| formula | space group | system | observed | functional | result |
|---|---|---|---|---|---|
| Ni2Pt3Ti5Ge5 | C2 | Ge-site Ga (site 1 of 3), substituted fraction x = 1/10 | - | r2SCAN | calculated largest E_g near the Fermi energy 0.746 eV; calculated occupied-unoccupied gap 0.000 eV |
| NbLa3O7 | C2221 | Nb-site W, substituted fraction x = 1/4 | undoped NbLa3O7 (phase not stated): band gap 3.9 eV (powder) | HSE06 | calculated largest E_g near the Fermi energy 2.907 eV; calculated occupied-unoccupied gap 1.398 eV; net spin magnetisation per cell 1 μB; highest spin moment of any atom 0.507 μB |